DFT results

* Rh$_{3}$Ni$_{2}$Cr (space group Cmmm): r²SCAN plasma frequency ω$_{p}$ 5.11 eV, v$_{F}$,rms 3.63 ×10⁵ m/s, bulk resistivity × electron mean free path 7.80 ×10⁻¹⁶ Ω m², ω$_{p}$,min 4.41 eV, ω$_{p}$,max 5.64 eV, ρλ product along the best axis 6.83 ×10⁻¹⁶ Ω m²